compound	symmetry	system	functional	remark	E_vac − E_F [eV]	observed
(001)-oriented NbW6Mo5 surface	Immm	film 20.1 angstroms in thickness	r²SCAN	-	4.68	-
(001)-oriented ZrInSn surface	Cmcm	film 10.4 angstroms in thickness	r2SCAN+SOC	-	4.10	-
(11-20)-oriented RuRh2 surface	P-3m1	film 5.3 angstroms in thickness	r²SCAN	-	4.69	-
(010)-oriented TiTaPtAl3 surface	Amm2	film 11.6 angstroms in thickness	TASK	-	3.98	-
Hf2VSe3Te3	Cm	2D sheet, layer number N = 1	HSE06+D3(BJ)	doubtful: this k-mesh is coarse for a metal	5.63	-
TiPdP	-	(001) film, about 11 Å thick (on the ordered crystal's own axes)	optB86b-vdW	-	4.06	-
(10-10)-oriented YNiIn surface	P-62m	film 12.7 angstroms in thickness	r2SCAN+rVV10	-	3.39	-
(010)-oriented Sc5SbSe4 surface	Immm	film 9.7 angstroms in thickness	r2SCAN+SOC	-	3.11	-
(101)-oriented ScZrTe surface	P4/nmm	film 10.9 angstroms in thickness	HSE	-	3.19	-
(001)-oriented NaCl-type ThN surface	-	film 10.2 angstroms in thickness	HSE	-	2.53	ThN (Fm-3m): work function = 3.1 eV
(001)-oriented Ti2VGe6 surface	C222	film 6.7 angstroms in thickness	r²SCAN	-	4.09	-
(10-10)-oriented Ti2GaC MAX phase surface	-	film 10.5 angstroms in thickness	HSE	-	3.69	-
(101)-oriented MgSc4Ag5 surface	P4/mmm	film 9.8 angstroms in thickness	r2SCAN+D3(BJ)-ATM	-	3.59	-
Pt3Ga	-	(101) film, about 9 Å thick, with Pd for the outermost Pt	EV93	-	4.22	-
Mg2Pd2Ga3	-	(001) thin film, film thickness ~12 Å, plane indexed on the ordered lattice, Zn replacing the outermost Ga atoms	HSE	-	3.87	-
Mg3Zn2In	P4/mmm	(110) surface, 4.6 Å film	HISS	-	3.96	-
SrPtAuSn2	-	(100) thin film, film thickness ~9 Å, plane indexed on the ordered lattice, Ge replacing the outermost Sn atoms	r²SCAN	-	4.01	-
LaPdCd	P-62m	(10-10) surface, 13.2 Å film	vdW-DF-cx	-	2.39	-
(010)-oriented Sc2HfPd3Ge3 surface	Amm2	film 5.8 angstroms in thickness	HSE	-	3.59	-
(001)-oriented Pd2Au surface	C2/c	film 11.6 angstroms in thickness	GGA-PBEsol	-	5.49	-
Fe4PtNi	Pmmm	(110) surface, 8.3 Å film	HSE12s	-	4.57	-
SiTe	P-3m1	sheet, 1 layer	r²SCAN	-	3.81	-
(11-20)-oriented ScAgGe surface	P-6m2	film 10.8 angstroms in thickness	HISS	-	4.30	-
(101)-oriented CaFe2Si2 surface	I4/mmm	film 10.8 angstroms in thickness	GGA-PBEsol	-	4.54	-